| compound | system | method | remark | result |
|---|---|---|---|---|
| polar orthorhombic (Pca2_1) ZrO2, Ga on 6.25% of cation sites, Sc on 6.25% of cation sites, compensating O vacancies on 3.12% of O sites | 0 GPa, Zr28Ga2Sc2O62 quasirandom supercell, single configuration | LDA | not checked against measurements; the polar phase is strongly distorted | a lattice parameter 5.192 Å; b-axis lattice constant 5.017 Å; c lattice parameter 5.030 Å |
| TiO2 crystallized in the anatase phase | (001) film clamped to the lattice of SrVO3, space group I41/amd, the ideal anatase cell's axes a ≤ b | r2SCAN+rVV10 | not checked against measurements | unit cell parameter a 3.818 Å; b-axis length 3.818 Å; unit cell parameter c 9.375 Å; volume per formula unit 34.17 Å3 |
| Ca/Zr co-substituted wurtzite AlN with cation-site fractions of 8.33% Ca and 8.33% Zr | (0001) thin film under -1% biaxial strain, one quasirandom Al40Ca4Zr4N48 supercell | r²SCAN | not checked against measurements | a lattice parameter 3.179 Å; c lattice parameter 5.096 Å |
| polar orthorhombic (Pca21) ZrO2 with Sr on 3.12% of the cation sites and compensating vacancies on 1.56% of the O sites | (111) film at +3% biaxial strain, one quasi-random Zr31SrO63 cell | LDA | not checked against measurements | a lattice parameter 5.268 Å; b-axis lattice constant 5.087 Å; c lattice parameter 5.098 Å |